First-principles data

Calculations on the (110) face of orthorhombic CaLa3Pt2 (Pmc21) (d_slab = 4.3 Å) with PBEsol yield a DOS near EF (about ±0.2 eV) of 1.026 states/eV per atom.